Calculated properties

With r²SCAN+D3(BJ), we obtain for N substituting for S in TiS in P63/mmc (1 in 18) a density of electronic states g(E) within roughly 0.4 eV on either side of the Fermi level of 0.594 states/eV per atom.
With HISS, we obtain for monoclinic MoGa5 in #15 a density of electronic states g(E) within roughly 0.4 eV on either side of the Fermi level of 0.202 states/eV per atom.
With PBEsol, we obtain for a neutral ruthenium antisite on the aluminum site (site 1 of 6) in orthorhombic WRuCu2Al6 in #38 (30-atom supercell) a density of electronic states g(E) within roughly 0.4 eV on either side of the Fermi level of 0.455 states/eV per atom.
With r²SCAN+SOC, we obtain for scandium on the molybdenum site in A15 Mo3Pt in #223 (1 of 24 replaced) a density of electronic states g(E) within roughly 0.4 eV on either side of the Fermi level of 0.970 states/eV per atom.
With PBEsol, we obtain for a neutral aluminum vacancy (next to 6 Al and 6 Cu) in rhombohedral Pt2Cu3Al2 in #160 (28-atom supercell) a density of electronic states g(E) within roughly 0.4 eV on either side of the Fermi level of 0.417 states/eV per atom.
Calculations on Ti substituting for Y in Mg3Y3Rh2Zn in P31m (1 in 9) with HSE06 yield a density of electronic states g(E) within roughly 0.4 eV on either side of the Fermi level of 0.577 states/eV per atom.
Calculations on cubic UNi4Al in #216 with MS1 yield a density of electronic states g(E) within roughly 0.4 eV on either side of the Fermi level of 1.635 states/eV per atom.
Calculations on trigonal Ti2Ta2AlC3 in #156 with HSE03 yield a density of electronic states g(E) within roughly 0.4 eV on either side of the Fermi level of 0.240 states/eV per atom, a Hill-averaged shear modulus G_H of 168.9 GPa, a modulus of elasticity (Hill average) of 403.5 GPa, an elastic stiffness constant C11 of 463.9 GPa, an elastic stiffness constant C12 of 112.5 GPa and an elastic stiffness constant C13 of 112.8 GPa.